First-principles data

r²SCAN predicts that zinc metasilicate(11-20) [R3m, #160] (film 7.8 angstroms in thickness) has an electron affinity of 3.90 eV.
r²SCAN predicts that Ag₄AuSnSb₂ [P-4m2, #115] has a lattice constant a of 4.303 Å, a lattice constant c of 8.944 Å, a density of 9.933 g/cm³, a mean distance to the nearest neighbour of 2.988 Å and a mean distance from Sb to its 12 nearest neighbours of 3.090 Å.
MN15-L gives Hf₂Ta₂SSe₇ [P3m1, #156] a density of states within about 0.4 eV of the Fermi level of 0.342 states/eV per atom.
GGA-PBEsol predicts that a neutral vacancy on the Au sublattice (site 6 of 7) in PdAu₁₄In [Amm2, #38] (32-atom supercell) has a density of states within about 0.4 eV of the Fermi level of 0.287 states/eV per atom.
SevenNet-l3i5 (machine-learned potential) gives FePdP [P4/nmm] a bulk modulus of 223 GPa.
HSE gives Pb substituting for Ta in Ta2Sn [I4/mmm] (1 in 18) a density of states within about 0.4 eV of the Fermi level of 0.391 states/eV per atom.
r²SCAN+rVV10 predicts that a Ga-on-Zn substitution in FeZnO₃ [R-3, #148] (1/8 substitution) has a net spin moment of the cell of 32.99 μB.
MACE-MPA-0 (machine-learned potential) predicts that Pt₂PdCu₃ [P4/mmm, #123] has a volume of 13.8 Å³/atom.